According to r2SCAN+U, CrO2 (Pbcn) has a theoretical density of 4.96 g/cc and a density of states at the Fermi level of 0.211 per eV per atom. Experiment gives CrO2 (P42/mnm) a density of 4.9 g/cm³.